orthorhombic Hf3ZrBi4 (No. 59) by r2SCAN+rVV10 => nearest neighbours (Hf–Bi) 2.99 Å, nearest neighbours (Zr–Bi) 2.99 Å